[HSE] Li2HgSiS3Se (space group Cm), Cm order with 50% unlike pairs: total energy minus that of the Cm configuration in which 67% of pairs are unlike = 11.50 meV/atom